With DFT-LDA, we obtain for InGaAlSb$_{3}$ (space group Cm) (initial structure: Cm (No. 8), variant 2) a ΔE referenced to Cm (form 1) of -5.52 meV atom⁻¹.